Simulation summary

the study of a defect (r²SCAN, against HSE06's band edges, with one trapped carrier's self-interaction removed) gives Sr on Ce's site in CeHf3O8 (P1) a defect formation energy at mid-gap under the most favorable growth conditions of 1.77 eV.
r²SCAN gives Sr3Zr2O7 (strontium zirconium oxide) (I4/mmm) an elastic shear modulus of 80 GPa and a Young's modulus of 202 GPa.